Calculated properties

- O vacancy near the interface of SiO$_2$ on the polar faces of 4H-SiC, 3.5 Å into the amorphous SiO2 from interface 1, the Si face, (0001), of 4H-SiC against SiO2, total charge 0, reaction: Si-Si + NH3 → Si-NH2 + H-Si: RPBE (remark: one path at one site in one model; the bonds that change differ from those named; not checked against measurements) formation energy of the initial state from the neutral site and gas-phase NH$_3$ 0.18 eV, final-state energy relative to the isolated neutral site and gas-phase NH$_3$ 0.28 eV
- O vacancy near the SiO$_2$/strained-Si$_{0.75}$Ge$_{0.25}$(001) interface, strain set by Si, 2.0 Å into the amorphous SiO2 from interface 1, total charge 0, reaction: Si-Si + NH3 → Si-NH2 + H-Si: r2SCAN+rVV10 (remark: one path at one site in one model; an end point may not be fully relaxed; may include a change elsewhere in the stack; not checked against measurements) formation energy of the initial state from the neutral site and gas-phase NH$_3$ -0.29 eV